individual Hf atom on substrate-free graphene with an isolated C monovacancy, at the saddle point for penetration through the sheet
functional: r²SCAN+rVV10
distance from the sheet's mid-plane: 0.41 Å
Bader partial charge of hafnium: 2.10 e
Hirshfeld spin population of Hf, N↑ − N↓: 0.00 μB
total magnetisation: 0 μB
r_min(Hf–C): 1.95 Å
deformation energy, E_def, of the 2D sheet: 4.90 eV

the reaction AlH3(N(CH3)3)* → AlH3* + N(CH3)3* on Al/Rh-terminated RhAl(110)
functional: harmonic transition-state theory on optB88-vdW//rev-vdW-DF2
remark: the same calculation in rev-vdW-DF2 missed its lab check on barriers; it probably has a faster way to split
log10 of the forward rate constant in s⁻¹ at 200 °C: 5.2
log10 of the forward rate constant in s⁻¹ at 300 °C: 6.8
log10 of the forward rate constant in s⁻¹ at 400 °C: 7.9
base-10 logarithm of the per-site reverse rate constant in s⁻¹ at 300 °C and unit coverages: 8.4
log10 of the fraction of gas-phase collisions with the surface that lead to reaction at 300 °C: 0.0

free-standing (001) slab of polar orthorhombic (Pca21) Hf₀.₅Zr₀.₅O₂ with 6 cation layers, c as the polar axis, Hf layers alternating with Zr layers, 26 Å² surface cell with 1 H⁺ bound to the negative side and 1 NH₂⁻ to the positive side
functional: r²SCAN+rVV10
remark: not checked against measurements; sensitive to the arrangement of H; the k-mesh can miss a band edge
depth of the bulk conduction band minimum below the vacuum level of the positive polar face: 0.95 eV
electron affinity from the bulk CBM at the negative polar surface: 2.17 eV

Br atom transfer from adsorbed SiBr₃N(CH₃)₂ to the Si-terminated NbSi₂(10-12) surface, leaving SiBr₂N(CH₃)₂*
functional: harmonic transition-state theory on rev-vdW-DF2
remark: this method missed its lab check on barriers
log10 of the forward rate constant in s⁻¹ at 200 °C: 8.5
log10 of the forward rate constant in s⁻¹ at 300 °C: 9.3
log10 of the forward rate constant in s⁻¹ at 400 °C: 9.9
base-10 logarithm of the per-site reverse rate constant in s⁻¹ at 300 °C and unit coverages: -4.9
log10 of the fraction of gas-phase collisions with the surface that lead to reaction at 300 °C: -2.6

Mo(110)-(2×1) with 0.5 ML of O in threefold hollow sites, surface Mo atom (bonded to O and 10 Mo, and to Br of the adsorbate; 1.1 Å below the adsorbate-free surface's top heavy atom) beside reacted HBr (split into Br (on Mo) and H (on Mo)), at a coverage of 0.89/nm²
functional: r²SCAN+rVV10
remark: other products may be lower
r(Mo-O): 2.07 Å
lower end of the Mo–Mo bond-length range: 2.61 Å
max. Mo-Mo bond distance: 3.21 Å
Mo(surface)-Br(adsorbate) bond distance: 2.74 Å

interstitial H near the interface of HfO2/SiO2 on Si0.75Ge0.25(001) strained to Si, 0.6 Å into the amorphous SiO2 from interface 4, the lower (001) face of Si0.75Ge0.25 against SiO2, bonded to 2 Si at charge +1, bonded to 1 Si at charge -1
functional: TASK
remark: one site in one model; shallow levels aren't counted; a lower state of another sort isn't counted; its depth differs with its charge
q(EF = E_VBM), Si₀.₇₅Ge₀.₂₅: 0.00 e
equilibrium charge state with EF at the conduction band edge of Si₀.₇₅Ge₀.₂₅: -1 e

hydroxylated (-111) surface of monoclinic HfO₂, bearing 2.3 terminal and 2.3 bridging OH groups per square nanometre, reaction O-H* + O-HfBr3* → (O)2HfBr2* + HBr (later ligand exchange; following O-H* + HfBr4 → O-HfBr3* + HBr; the grafted Hf is bonded to two O and one OH of the surface), periodic surface cell, 1.31 nm²
functional: r²SCAN+rVV10
remark: other bonds change too; the saddle may be that of another motion
zero-point energy correction to the activation energy: -0.10 eV

substitutional N at the O site in low-density amorphous InGaZnO₄ (ρ = 5.53 g/cm³), O site with Ga–O = 1.83 Å, Zn–O = 1.98, 2.49 Å and In–O = 2.16 Å before defect formation
functional: DD-PBE0
remark: a learned potential made the glass; not checked against measurements, and a related check on crystals missed; a single hole may be bound too weakly; one site in one model
trap depth Ec − Et (0/+): 1.98 eV
trap depth Ec − Et (−/0): 1.14 eV
trap level Et − Ev (0/+): 1.69 eV
trap level Et − Ev (−/0): 2.54 eV

polar orthorhombic zirconia, C_O, substitutional site 4a, first coordination shell 3 × Zr and 1 × O, average site-to-neighbour distance 2.23 Å
functional: r²SCAN with HSE06 band edges
remark: a charge may not be stable
ZPL position for hole capture by a center of charge +2: 2.78 eV
lattice reorganization energy λ (h⁺ capture, initial q = +2): 1.21 eV
emission FWHM at room temperature for hole capture in charge state +2: 0.71 eV

tetragonal (P42/nmc) Hf0.5Zr0.5O2 with Sr on 3.12% of the cation sites and compensating vacancies on 1.56% of the O sites, clamped to the polar phase's (111) plane at -2% biaxial strain, in its own lowest orientation, one quasi-random Zr16Hf15SrO63 cell
functional: r²SCAN+rVV10
remark: the tetragonal cell is distorted, and is tetragonal only on average
ECN(Sr): 6.8
average bond length lav of Sr: 2.443 Å
ECN(Hf): 6.7
average bond length lav of Hf: 2.124 Å
ECN(Zr): 6.6
average bond length lav of Zr: 2.142 Å

amorphous In-Ga-Zn-O (In:Ga:Zn = 4:1:1), O atom (bonded to 4 In at 2.10 to 2.23 Å), quenched sample no. 2, free of defects
functional: r²SCAN with semicore states
remark: such values missed their lab check; a learned potential made the glass; the sign means little, as η is near 1
¹⁷O quadrupole coupling constant (C_Q): -2.59 MHz

amorphous Si3N4 with 4.3 NH2 and 4.3 NH per nm², tetrakis(dimethylamido)hafnium adsorbed on a full inhibitor layer of butanoic acid (bound by nPrCOOH + NH2* → C4H7O2* + NH3; 4.3 per nm²), 1.16 nm² cell
functional: transition-state theory on rev-vdW-DF2//r²SCAN+rVV10
remark: not checked against measurements; one patch of a glass that a learned potential made; the slab has a lower form; with estimated vibrations
log10 k_des (k_des in s⁻¹) for desorption of the intact molecule at 150 °C: 12.3

ruthenium monosilicide [Pm-3m, No. 221], random distribution of Si on the Ru sublattice, defect-to-lattice-site ratio 2.8:100, corresponding to 6% of the ruthenium positions
functional: GGA-PBEsol
crystal density: 8.33 g/cm³
volumetric strain with respect to the ideal crystal with an equal number of sites (error bar of at least 0.5 percentage points): 0.8 %

gaseous CClI3, name: chlorotriiodomethane
functional: ωB97M-V//ωB97X-D3(BJ)
remark: not checked against measurements
adiabatic IP (cation undergoes rearrangement): 9.10 eV
vertical electron affinity: 1.22 eV
adiabatic electron affinity EA_ad: 1.88 eV
E(neutral) − E(anion) at the anion's equilibrium geometry: 2.76 eV

bare W(110), trichloro(propyl)silane adsorbed, 1.13 nm² cell
functional: r²SCAN+rVV10
change in surface dipole moment per simulation cell upon adsorption (positive when its positive end faces outward): 0.58 e Å
work function change upon adsorption: -0.93 eV
zero-point energy (ZPE) contribution to the adsorption energy: -0.02 eV
molar entropy of adsorption (harmonic) at 250 °C and 1 bar: -184 J/(mol K)

cyclo[C(CH₃)(SiCl₃)CHCHCHCH] ring adsorbed on Si-terminated PtSi(011) (b < a < c setting)
functional: detailed balance with unit sticking on rev-vdW-DF2
remark: this method missed its lab check on binding energies
log10 of the desorption rate constant in s⁻¹ at 200 °C: 0.5
log10 of the desorption rate constant in s⁻¹ at 300 °C: 3.8
log10 of the desorption rate constant in s⁻¹ at 400 °C: 6.1

C vacancy with 4 N in place of 4 Si beside it near the interface of SiO2 on the polar faces of 4H-SiC, interface 1 (SiO₂ on the silicon face, (0001), of 4H-SiC), 3.8 Å into the 4H-SiC
functional: HSE
remark: one site in one model
total spin magnetization in charge state 0: 0.00 μB

a-AlN, one Kr atom, guest in the most stable position of one cell, its centre 0.85 Å from the nearest atom of the empty glass, nearest guest–host pair Kr–Al at 2.40 Å
functional: PBE0-D3(BJ) on r²SCAN+rVV10 geometries
remark: not checked against measurements; a learned potential made the glass; bonds of the glass change
solution energy (relative to the free gas, negative if bound): 3.81 eV

a-SiBCN containing 8 at.% H (Si₂₈B₂₄N₅₄C₈H₁₀ cell), reaction Si-N + HF → Si-F + H-N of one molecule with one Si-N bond, on average for 3 bonds taken as representative
functional: r²SCAN+rVV10
remark: this method missed its lab check on reaction energies; the glass is a bond-switching model; this glass's gap and easiest reactions may be those of defects; many such bonds gave no path; at some sites the attacked bond doesn't fully break
energy change on reaction, starting from the free gas and the gas-free glass (negative when favoured): -0.24 eV

reaction Rh(CH2CHCH2)3(g) + 5/2 SiH2Cl2(g) → RhSi(s) + 3 CH3CHCH2(g) + 3/2 SiCl2(g) + 2 HCl(g)
functional: r²SCAN+rVV10//rev-vdW-DF2
remark: this method missed its lab check, putting depositions too far uphill
ΔE_elec of reaction: 0.43 eV
reaction free energy ΔG(T = 200 °C, pi = 1 bar for each gas): -1.90 eV
reaction free energy ΔG(T = 300 °C, pi = 1 bar for each gas): -2.40 eV
reaction free energy ΔG(T = 400 °C, pi = 1 bar for each gas): -2.88 eV

gaseous N,N-dimethylpropylamine (NMe2Pr), C atom (bonded to 3 H and N; one of 2 alike), isolated gas-phase molecule
functional: HSE06 ΔSCF on r²SCAN+rVV10 geometries
C 1s core ionization energy (vacuum-level reference, calibrated using one measured peak): 291.15 eV
EB(C 1s) − EB(C 1s of C bonded to 4 H in gas-phase CH₄): 0.31 eV

CHNH₂ adsorbate on Ni(111)
functional: optB88-vdW//rev-vdW-DF2
remark: the same calculation in rev-vdW-DF2 missed its lab check
ΔEf (vs. CH₄(g), NH₃(g), H₂(g)): 1.07 eV

silanol-terminated SiO₂ (α-cristobalite, (101) face) with 4.9 single ≡Si–OH sites per nm², surface O atom (bonded to Si, and to Zr of the adsorbate; 0.1 Å above the adsorbate-free surface's top heavy atom) beside reacted ZrCp(NMe2)3 (turned into C11H24N3Zr (with H from the slab, on O)), at a coverage of 0.61/nm²
functional: PBEsol ΔSCF on r²SCAN+rVV10 geometries
remark: its lab check passed, but had no case like this; other products may be lower
BE(O 1s) relative to E_vac of the surface prior to adsorption (single-line experimental calibration): 536.18 eV
O 1s core-level shift with respect to the substrate line: -1.76 eV

O interstitial in amorphous In-Ga-Zn-O (In:Ga:Zn = 1:1:4), averaged over sites
functional: HSE
remark: a learned potential made the glass; not checked against measurements, and a related check on crystals missed
trap level Et − Ev (2−/0): 1.34 eV

non-crystalline Ta₂O₅ with 4.7 surface OH groups per square nanometer, tricarbonyl(trimethylenemethane)ruthenium adsorbed, simulation cell cross-section 1.27 nm²
functional: transition-state theory on optB88-vdW//r²SCAN+rVV10
remark: not checked against measurements; one patch of a glass that a learned potential made; the slab has a lower form
Arrhenius activation energy of molecular desorption at 250 °C: 0.95 eV
log10 k_des (k_des in s⁻¹) for desorption of the intact molecule at 150 °C: 6.1
log10 k_des (k_des in s⁻¹) for desorption of the intact molecule at 250 °C: 8.3
log10 k_des (k_des in s⁻¹) for desorption of the intact molecule at 350 °C: 9.8
log10 k_des (k_des in s⁻¹) for desorption of the intact molecule at 450 °C: 10.8

aqueous cleavage of the Si-O bond of SiF3-OPO(OH)2 (a cluster model of phosphosilicate glass) by water (helped by H3PO4), 1 M etchant, 3 more waters treated explicitly, associative channel
functional: PBE0-D3(BJ)/SMD//B3LYP-D4
remark: this method missed its lab check
G(reactant complex) − G(separated reactants) at 25 °C: -9.0 kJ/mol
ΔG‡(TS1) vs. separated reactants (Si–O formation, 25 °C): -5.1 kJ/mol
ΔG for forming the first intermediate, an adduct, from the separate reactants at 25 °C: -23.3 kJ/mol
free energy of the hydrogen-transfer transition state TS2 with respect to the isolated reactants at 25 °C: -11.8 kJ/mol
ΔG of the second intermediate vs. separated reactants (adduct, 25 °C): -35.6 kJ/mol
relative Gibbs energy of TS3 (Si-O scission, 25 °C, separated reactants = 0): -14.0 kJ/mol

rutile tin dioxide [P4₂/mnm, No. 136], Ba_Sn
functional: r²SCAN
r_min(Ba–O), charge state q = -2: 2.38 Å
distance of the Ba atom from the lattice site, charge -2: 0.46 Å

gas-phase reaction cyclo[CH(SiI3)CHCHCHCH] → cyclo[C(SiI2)CHCHCHCH] + HI
functional: PBE0-D3(BJ)
transition-state imaginary frequency, given as a positive number: 569 cm⁻¹
r(C···H) of the scissile bond in the transition structure: 1.752 Å
r(Si···I) of the scissile bond in the transition structure: 3.144 Å
forming I-H bond distance at the TS: 1.773 Å

single Na impurity in organosilicate low-k glass (SiCOH) with one methyl group for each three Si, charge 0 e, most stable site in each amorphous cell, cell-averaged
functional: r²SCAN+rVV10 on r²SCAN geometries
remark: not checked against measurements; the glass is a bond-switching model
incorporation energy with respect to bulk Na: 0.68 eV
insertion energy relative to an isolated Na atom: -0.45 eV

gaseous Al(allyl)2⁻, singlet, anion of: bis(allyl)aluminium
functional: ωB97X-D3(BJ)
shortest centre–ligand Al–C bond distance: 2.111 Å
longest Al(center)–C(ligand) distance: 4.029 Å
allyl-Al-allyl angle: 83 degrees

bare Si(001)-2×1, band of the antisymmetric C-H stretch of CH3 bonded to Si (2 modes per cell) at the reacting site after the step SiH3CH3(g) → SiH2CH3* + H* (at the two atoms of one dimer (bare Si and bare Si)), supercell cross-section 2.4 nm²
functional: GGA-PBEsol
remark: the product may have lower forms
average interatomic distance in the bonds that stretch: 1.103 Å

P42/nmc tetragonal Hf₀.₅Zr₀.₅O₂, Sr on 6.25% of cation sites, compensating O vacancies on 3.12% of O sites, fully relaxed, single Hf₁₅Zr₁₅Sr₂O₆₂ SQS
functional: DFT-LDA
remark: not checked against measurements; the tetragonal cell is distorted, and is tetragonal only on average
mean optical dielectric constant: 5.22